Compound & Symmetry & System & Method & Result \\
\hline
Ti2MnNiGe2 & Pmn21 & double counting: fixed, bands: pbesol, kelvin: 600 & PBEsol+DMFT at 600 K with a fixed double counting, paramagnetic & energy gap from paramagnetic DMFT 0.0 eV; local magnetic moment at long times in dynamical mean-field theory 2.00 μB; DMFT local moment μ$_{loc}$ (instantaneous) 2.68 μB \\
Bi$_{3}$CeIr$_{4}$O$_{14}$ & No. 166 & - & DFT-r2SCAN & density 10.61 g cm⁻³; signed distance to the hull of all other phases (positive above) 32 meV/atom; atomization energy per atom 5.00 eV atom⁻¹; total density of states (TDOS) at E$_{F}$ 0.37 per eV per atom \\
Ni$_{2}$O$_{6}$RuSn & No. 11 & - & r²SCAN+U+rVV10 & volume per atom 11 Å3/atom \\
germanium nitride & Cm, No. 8 & - & DFT-r2SCAN & volume per atom 15 Å3/atom \\